DFT results

- Bi<sub>7</sub>GaSb<sub>8</sub>O<sub>32</sub> (space group C2, no. 5): G0W0 with spin-orbit coupling calculated electronic band gap 4.28 eV
- Ba<sub>2</sub>GeAs<sub>2</sub> (space group P2<sub>1</sub>/c, no. 14): r²SCAN mass density 5.19 g/cm^3, formation energy with respect to competing phases -16 meV atom⁻¹, cohesive energy E<sub>c</sub> 3.84 eV atom⁻¹